Calculated properties

* rubidium strontium antimonide (RbSrSb) [P4/nmm, #129], (100) face, 14.0 Å thick film: TASK ionization energy 3.04 eV
* silver(I) bromide, (110)-oriented film, ~14 Å thick, outermost Ag replaced by Rb: revTPSS ionization energy 1.86 eV
* CdZn2S3 [Cc], (010) surface, 11.7 Å film: PBEsol ionization energy 5.97 eV
* gallium aluminum nitride (GaAl₂N₃) [Cc, #9], (010) face, 14.1 Å thick film: HSE06 ionization energy 6.47 eV
* magnesium telluride [Pmmn, #59], (010) face, 14.0 Å thick film: PBEsol ionization energy 5.79 eV
* LuTeH [P6̄m2, #187], (112̄0) face, 9.6 Å thick film: r2SCAN ionization energy 5.02 eV
* Rb2ReBr6 [Fm-3m], (111) surface, 12.1 Å film: PBEsol (remark: not the ground state) ionization energy 5.23 eV
* TaLaN₂O [Pbcm, #57], (010) face, 5.6 Å thick film: HSE06 ionization energy 5.02 eV